DFT results

tetragonal Sc3Co4Pd2In3 (I4/mmm)
functional: r2SCAN
ΔH_f: -0.46 eV/atom

triclinic Y2BiO5 (P-1)
functional: r²SCAN+rVV10
ΔH_f: -2.89 eV/atom

rhombohedral VRhGa2 (R-3m)
functional: r2SCAN
ΔH_f: -0.44 eV/atom

rhombohedral CuZn2MnInO5 (R3m)
functional: r²SCAN+U
ΔH_f: -1.65 eV/atom

hexagonal Mn3C6N8S3 (P-6)
functional: r²SCAN+U+rVV10
ΔH_f: -0.03 eV/atom

orthorhombic Y4B3 (Cmcm)
functional: r2SCAN
ΔH_f: -0.34 eV/atom

orthorhombic Y3Hf3N7 (Cmcm)
functional: r²SCAN+rVV10
ΔH_f: -2.00 eV/atom

rhombohedral Re3Si (R-3c)
functional: r2SCAN
ΔH_f: 0.10 eV/atom
expt.: Re3Si (phase not stated): formation enthalpy -12.6 kcal/mol (298 K)

orthorhombic SrCaRe2O6 (Pmc21)
functional: HSE06
ΔH_f: -2.14 eV/atom

HfO(NO3)2 (Immm)
functional: r²SCAN+rVV10
ΔH_f: -1.19 eV/atom

tetragonal SrO2 (I4/m)
functional: r2SCAN
ΔH_f: -2.02 eV/atom
expt.: SrO2 (I4/mmm): formation enthalpy -153.6 kcal/mol (298 K)

orthorhombic Zn3InSi (Amm2), non-spin-polarized
functional: r2SCAN
ΔH_f: 0.07 eV/atom

tetragonal NiBe3O (P-4m2)
functional: r2SCAN
ΔH_f: -1.34 eV/atom

trigonal NaTlFeSc2S5 (P3m1)
functional: r2SCAN
ΔH_f: -1.52 eV/atom

orthorhombic Y2ZnRuO6 (Ibca)
functional: r2SCAN
ΔH_f: -2.49 eV/atom

Ca2RuO5 (P-1)
functional: r2SCAN
ΔH_f: -2.12 eV/atom

trigonal Nb4V3Mn11 (P-3m1)
functional: PBEsol
ΔH_f: -0.10 eV/atom

hexagonal YN (P63/mmc)
functional: r2SCAN
ΔH_f: -1.75 eV/atom
expt.: YN (fcc, Fm-3m): formation enthalpy -71.5 kcal/mol, or -1.55 eV/atom (298 K)

monoclinic Zn2MnWS6 (C2)
functional: r²SCAN+rVV10
ΔH_f: -0.67 eV/atom

tetragonal YBiSnO6 (I4mm)
functional: r²SCAN+rVV10
ΔH_f: -1.96 eV/atom

Pd2TiO6 (P42/mnm)
functional: r²SCANh
ΔH_f: -1.36 eV/atom

monoclinic FeTe2 (C2/m)
functional: r²SCAN+rVV10
ΔH_f: -0.04 eV/atom
expt.: FeTe2 (ε, Pnnm): formation enthalpy -17.3 kcal/mol, or -0.25 eV/atom (298 K)

cubic AgBiTeSe (F-43m)
functional: r²SCAN+rVV10
ΔH_f: -0.24 eV/atom

monoclinic Ba2SrGe2 (Pm), non-spin-polarized
functional: r2SCAN
ΔH_f: -0.64 eV/atom

rhombohedral PtAlO2 (R-3m)
functional: r2SCAN
ΔH_f: -2.20 eV/atom

orthorhombic Mn2Pd (Cmmm)
functional: r2SCAN
ΔH_f: -0.35 eV/atom

LiBeP (P63/mmc)
functional: r2SCAN
ΔH_f: -0.64 eV/atom

monoclinic Cu2AgIn3 (Cm)
functional: r2SCAN
ΔH_f: -0.05 eV/atom

tetragonal Sr2Ga3Si4 (I4/mmm)
functional: r2SCAN
ΔH_f: -0.15 eV/atom

tetragonal YCuOSe (P4/nmm)
functional: r2SCAN
ΔH_f: -2.18 eV/atom

monoclinic Mg3FeInN4 (P21/c)
functional: r2SCAN
ΔH_f: -0.55 eV/atom

monoclinic NaNi3Al4O12 (C2/m)
functional: r2SCAN
ΔH_f: -2.15 eV/atom